Formula & Space group & Functional & Result \\
\hline
Sc2Pt4InSi & Amm2 & r2SCAN & average QTAIM atomic volume of Sc 10.3 Å^3; average QTAIM atomic volume of Pt 22.2 Å^3; average QTAIM atomic volume of In 16.3 Å^3; average QTAIM atomic volume of Si 11.3 Å^3 \\
K$_{2}$AgPaSe$_{4}$ & P2/m, No. 10 & r2SCAN+rVV10 & energy spacing of the two uppermost valence bands 0.22 eV \\
LaMg$_{2}$InSi & I4mm, No. 107 & r2SCAN & net magnetic moment μ 0.1 μB/atom \\
Zr$_{2}$Pt$_{9}$Sb & P4/mmm, No. 123 & r2SCAN & orbital-resolved DOS at E$_{F}$ for Zr 4d (eV⁻¹ per Zr atom) 0.20; orbital-resolved DOS at E$_{F}$ for Pt 5d (eV⁻¹ per Pt atom) 0.22; orbital-resolved DOS at E$_{F}$ for Sb 5s (eV⁻¹ per Sb atom) 0.043; orbital-resolved DOS at E$_{F}$ for Sb 5p (eV⁻¹ per Sb atom) 0.87 \\
BaBi$_{2}$CuS$_{4}$ & Cmcm, No. 63 & r2SCAN+rVV10 & bare plasma frequency ω$_{pl}$ 2.36 eV; rms band velocity at the Fermi level 5.87 ×10⁵ m/s; resistivity–mean free path product (ρλ) 56.9 ×10⁻¹⁶ Ω m²; ω$_{p}$,min 0.38 eV; Drude plasma energy (maximum over directions) 3.94 eV; electrical resistivity times electron mean free path (ρ·λ) for transport along the best axis 21.5 ×10⁻¹⁶ Ω m² \\
CsScSnCl6 & P312 & r2SCAN+rVV10 shifted to the HSE06 gap & direct absorption edge (α = 1 μm⁻¹) 4.24 eV; calculated absorption edge offset above E$_{g}$ 0.02 eV; direct absorption edge (α = 10 μm⁻¹) 4.24 eV; direct absorption coefficient at 589 nm 0.00 per μm; ideal solar conversion efficiency of a 0.5 micron thick PV cell without phonon-assisted absorption 0.0 % \\
LiSn$_{2}$IBr$_{4}$ & C2/m, No. 12 & r2SCAN+rVV10 shifted to the HSE06 gap & direct absorption edge (α = 1 μm⁻¹) 3.05 eV; calculated absorption edge offset above E$_{g}$ 0.07 eV; direct absorption edge (α = 10 μm⁻¹) 3.36 eV; direct absorption coefficient at 589 nm 0.00 per μm; ideal solar conversion efficiency of a 0.5 micron thick PV cell without phonon-assisted absorption 4.1 % \\
FeB-type HfB & - & r2SCAN & occupation n_5d per Hf atom 2.9; hafnium 5d band centre (filled states only, Fermi level at zero) -2.28 eV; occupation n_2p per B atom 2.6; boron 2p band centre (filled states only, Fermi level at zero) -3.32 eV \\
K$_{2}$LiScCl$_{6}$ & P2$_{1}$/c, No. 14 & r2SCAN+rVV10 & cell volume per atom 24 A^3/atom \\
TaMoPt$_{2}$ & I4/mmm, No. 139 & r2SCAN & Im ε$_{inter}$ at ħω = 0.5 eV 29; Im ε$_{inter}$ at ħω = 0.75 eV 32; Im ε$_{inter}$ at ħω = 1 eV 39; Im ε$_{inter}$ at ħω = 1.25 eV 54; Im ε$_{inter}$ at ħω = 1.5 eV 44; Im ε$_{inter}$ at ħω = 2 eV 34 \\
C$_{13}$H$_{13}$BrF$_{3}$NO$_{5}$ & P-1, No. 2 & r2SCAN+rVV10 shifted to the HSE06 gap & direct absorption edge (α = 1 μm⁻¹) 4.65 eV; calculated absorption edge offset above E$_{g}$ 0.03 eV; direct absorption edge (α = 10 μm⁻¹) 4.68 eV; direct absorption coefficient at 589 nm 0.00 per μm; ideal solar conversion efficiency of a 0.5 micron thick PV cell without phonon-assisted absorption 0.0 % \\
BaCo$_{2}$Sn$_{8}$ & Cccm, No. 66 & r2SCAN & V$_{zz}$ at the Ba nucleus 5.10 ×10²¹ V/m²; quadrupole asymmetry parameter for barium 0.20; abs(C$_{Q}$) for Ba 29.1 MHz; highest pure quadrupole resonance frequency of barium 14.7 MHz; V$_{zz}$ at the Co nucleus 1.83 ×10²¹ V/m²; quadrupole asymmetry parameter for cobalt 0.69 \\